Calculated properties

DFT-PBEsol gives YBi3Cl12 (Im-3m) (remark: doubtful: the cell and its end members may not have kept one structure) a ΔE_mix vs. Pm-3m BiCl3 and Pm-3m YCl3 of 10.24 meV per atom.
DFT-PBE predicts that YBiCl6 (P4/mmm) (remark: doubtful: it includes the strain energy of another functional's geometry) has a ΔE_mix vs. Pm-3m BiCl3 and Pm-3m YCl3 of 12.9 meV per atom.